When the reaction Ti(CH3CH(CH3)O)2(NH)* → Ti(CH3CH(CH3)O)2* + NH* on N/Ti-terminated TiN(100) is calculated with rev-vdW-DF2, the titanium-nitrogen distance in the activated complex (bond being broken) is 3.03 angstrom, the magnitude of the imaginary vibrational wavenumber at the saddle point, slab kept rigid is 123 1/cm, the net QTAIM charge on the adsorbate in the transition state is -0.88 e and the change in forward activation energy on including zero-point energy is -0.01 eV.